{"formula": "Ir3 Nb1", "sg": "Pm-3m, #221", "xc": "rev-vdW-DF2", "DOS within ~0.2 eV of EF [states/eV per atom]": 0.409, "average vF [10⁵ m/s]": 5.999}
{"formula": "SnMoS3Te", "sg": "P3m1", "xc": "r²SCAN+rVV10", "remark": "doubtful", "DOS within ~0.2 eV of EF [states/eV per atom]": 0.319}
{"formula": "As2 Ga3 N2 Sb1", "sg": "P3m1, #156", "xc": "LAK", "remark": "doubtful: this method may have relaxed the cell to another structure than the given one", "DOS within ~0.2 eV of EF [states/eV per atom]": 0.199}
{"formula": "Au3 Cu1", "sg": "P63/mmc, #194", "xc": "PBEsol+SOC", "DOS within ~0.2 eV of EF [states/eV per atom]": 0.304}
{"formula": "Ag1 Au1 La1 Pd1", "sg": "Pmmm, #47", "xc": "DFT-HSE06", "DOS within ~0.2 eV of EF [states/eV per atom]": 0.387, "average vF [10⁵ m/s]": 7.013}
{"formula": "Al1 Cu1", "sg": "P6/mmm, #191", "case": "+2.4% uniaxial strain along [1-100], other dimensions held", "xc": "AM05", "DOS within ~0.2 eV of EF [states/eV per atom]": 0.309, "uniaxial tensile stress (negative in compression) [GPa]": 4.493}
{"formula": "Cu1 Mo1 Ti2", "sg": "P4/mmm, #123", "xc": "r²SCAN+SOC", "DOS within ~0.2 eV of EF [states/eV per atom]": 0.937, "average vF [10⁵ m/s]": 3.343}
{"formula": "Ni1 Pt1 Si1", "sg": "P3m1, #156", "xc": "HSEsol", "DOS within ~0.2 eV of EF [states/eV per atom]": 0.288}
{"formula": "Mn1 Sn1 Zn1", "sg": "P4/nmm, #129", "xc": "DFT (LDA)", "remark": "not the ground state", "DOS within ~0.2 eV of EF [states/eV per atom]": 0.784, "spin polarization near the Fermi level [%]": -30.45, "maximum local spin moment [Bohr magnetons]": 2.572}
{"formula": "PtAl7", "sg": "P2/m", "xc": "DFT (LDA)", "DOS within ~0.2 eV of EF [states/eV per atom]": 0.364}
{"formula": "Pd2 Ta1", "sg": "Cmcm, #63", "case": "+1.6% biaxial strain in the (001) plane, other dimensions held", "xc": "DFT (LDA)", "DOS within ~0.2 eV of EF [states/eV per atom]": 0.703, "elastic strain energy [meV atom⁻¹]": 13.75, "average of the two in-plane principal stresses (tension taken as positive) [GPa]": 8.552}
{"formula": "Au1 Mg4", "sg": "I4/mmm, #139", "xc": "DFT-PBEsol", "DOS within ~0.2 eV of EF [states/eV per atom]": 0.347}